Simulation summary

DFT-r2SCAN predicts that Ce₃NdPm₂N₆ (C2/m, No. 12) has a total magnetic moment without the 4f contributions of Nd and Pm of 0.00 μB per formula unit.